| compound | space group | system | functional | remark | density of states within about 0.4 eV of the Fermi level [states/eV per atom] |
|---|---|---|---|---|---|
| Sn2GeSi | P3m1 | neutral Ge-on-Si antisite (next to 1 Ge and 3 Sn), 32-atom cell | LAK | - | 0.085 |
| Hf$_2$Ag | I4/mmm, #139 | Sc dopant on a Hf site, 10% Sc substitution | r2SCAN | - | 0.454 |
| ordered Ni$_2$Ge$_{0.5}$Si$_{0.5}$ | Pmn2$_1$, #31 | - | PBEsol | - | 0.437 |
| WTi$_3$Si$_4$ | Pmm2, #25 | neutral Si-on-Ti antisite defect (site 3 of 3), biaxial ε$_∥$ = -0.5% in (001) ∥ {10-10}_hex of the parent lattice, cell size 32 atoms | PBE | - | 0.564 |
| α-nickel monosulfide | P6$_3$/mmc, #194 | (11$\bar{2}$0) face, film thickness 3.4 Å | r2SCAN | - | 0.924 |
| Hf$_4$C$_3$N | Pm$\bar{3}$m, #221 | Y dopant on a Hf site (next to 4 C and 2 N), 25% Y substitution | LAK | - | 0.113 |
| dhcp Al | P63/mmc | neutral Al vacancy (site 2 of 2), 48-atom cell | PBE | doubtful | 0.434 |
| Li$_2$MgBi | P4/mmm, #123 | - | RPBE | - | 0.253 |
| Hf5Nb3C8 | P4/mmm | P substituting for C (site 5 of 5), 12.5% P | PBEsol | - | 0.275 |
| cubic ReO3 | Pm-3m | - | PBE | doubtful | 0.250 |
| TaWMo | I4mm, #107 | neutral Ta vacancy defect, simulation box of 27 atoms | r2SCAN | - | 0.596 |
| KAu$_4$Sn$_2$ | I4/mcm, #140 | - | r2SCAN | - | 0.334 |